aqueous-phase [Hg(C6H5N3)(OH)(H2O)2]+, distorted seesaw, singlet, ligand bound by 1 ring N, protonated at ring N; ligand, in any protonation state: benzotriazole by ωB97M-V/SMD//B3LYP-D4 with no outer waters => Wiberg bond order between mercury and the coordinated ring nitrogen 0.34, Wiberg index for the mercury–hydroxide bond 0.48